Computed values

C₂₀H₂₆O₁₆Zn₂ (P1̄) by r²SCAN+rVV10 => calculated energy gap 2.91 eV
CuMg₂F₆ (P4₂/mnm) by r²SCAN+U => main component V_zz of the EFG tensor at Cu 31.8 ×10²¹ V/m², (V_xx − V_yy)/V_zz at the Cu site 0.20, magnitude of e²qQ/h at the Cu site 169 MHz, highest pure quadrupole resonance frequency of copper 85.2 MHz, main component V_zz of the EFG tensor at Mg -1.13 ×10²¹ V/m², (V_xx − V_yy)/V_zz at the Mg site 0.81
InHf₄N₂S (P6̄m2) by DFT (r2SCAN) => minimum hafnium–nitrogen bond distance d_min 2.23 Å, minimum hafnium–sulfur bond distance d_min 2.61 Å, minimum indium–hafnium bond distance d_min 3.07 Å
Ce2PuN2Te2 (C2/m) by DFT (r2SCAN) => mean Bader charge on cerium atoms 1.86 e, mean Bader charge on plutonium atoms 1.70 e, mean Bader charge on nitrogen atoms -1.57 e, mean Bader charge on tellurium atoms -1.15 e
La₂Zr₂O₅S₂ (I4/mmm) by r²SCAN shifted to the HSE06 gap => real part of the refractive index at 589 nm with the electric field perpendicular to c 2.28, c-axis refractive index at 589 nm 2.26
Ta₃W (P2/m) by DFT (r2SCAN) => real dielectric function ε_1(633 nm) 0.77, optical dielectric constant (imaginary part, 633 nm) 15
YbAl3AmO7 (Cmm2) by DFT (r2SCAN) => calculated energy gap including spin-orbit interaction 0.00 eV
Sr3Mg7Ag2 (R-3m) by DFT (r2SCAN) => Drude plasma frequency 4.17 eV, r.m.s. Fermi speed 5.21 ×10⁵ m/s, interconnect figure of merit ρλ 17.0 ×10⁻¹⁶ Ω m², minimum plasma frequency 3.82 eV, largest principal plasma frequency 4.79 eV, ρλ along the most favorable axis 13.2 ×10⁻¹⁶ Ω m²